Al1 I1 Mg2 N2 [No. 119], Li$_\text{Mg}$ (4-fold site), 1 out of 10 / r2SCAN / ΔE$_{sub}$ 2.2 eV
C15 Laves phase BaPd$_{2}$ [No. 227], Cu$_\text{Pd}$, 1 out of 16 / PBE (remark: doubtful: it includes the strain energy of another functional's geometry) / ΔE$_{sub}$ 0.9 eV